DFT results

Compound; Space group; Case; Theory; Remark; Result
Nb₈Ni₂SiSb; P422; -; DFT-r2SCAN; -; density of states within about 0.4 eV of the Fermi level 0.811 states/eV per atom
MnCoNi₂; Pmmm; -1.6% uniaxial strain along [100]; DFT-PBEsol; -; "density of states within about 0.4 eV of the Fermi level 1.284 states/eV per atom; largest spin moment on one atom 2.798 μB; energy relative to the unstrained cell 2.615 meV/atom; uniaxial stress, positive in tension -4.890 GPa"
Cu6AsPO8; P23; -; DFT-r2SCAN; doubtful; density of states within about 0.4 eV of the Fermi level 0.128 states/eV per atom
WTaS₂Se₂; Pm; -; r²SCAN+D3(BJ); -; density of states within about 0.4 eV of the Fermi level 0.376 states/eV per atom
Ge2Sb4Se3Te5; R3m; -; rev-vdW-DF2; -; density of states within about 0.4 eV of the Fermi level 0.372 states/eV per atom
Mo₆PbS₈; R-3; -; DFT (LDA); doubtful; density of states within about 0.4 eV of the Fermi level 0.472 states/eV per atom
Sr3CrN3; P63/m; +2% uniaxial strain along [1-100]; DFT-PBEsol; -; density of states within about 0.4 eV of the Fermi level 0.261 states/eV per atom
Ti₈C₅; R-3m; -; DFT-r2SCAN; -; density of states within about 0.4 eV of the Fermi level 0.466 states/eV per atom
MnFePt; Cm; -; DFT-PBE; -; "density of states within about 0.4 eV of the Fermi level 1.211 states/eV per atom; largest spin moment on one atom 2.694 μB"
BaNi₂GeAs; Cm; -; LAK; -; density of states within about 0.4 eV of the Fermi level 0.550 states/eV per atom
Fe₃CoPt₈; P2/m; on the lattice of Fe3CoNi8; DFT (LDA); doubtful; "density of states within about 0.4 eV of the Fermi level 1.167 states/eV per atom; spin polarisation near the Fermi level 3.32 %; largest spin moment on one atom 1.107 μB"
La2MgIn9; P-3m1; +1.5% biaxial strain in the (0001) plane; DFT-PBE; -; "density of states within about 0.4 eV of the Fermi level 0.545 states/eV per atom; energy relative to the unstrained cell 3.885 meV/atom; mean in-plane stress, positive in tension 1.405 GPa"